DFT-r2SCAN gives orthorhombic LaCoIn4 intermetallic in #63 an energy of formation of -0.4 eV per atom.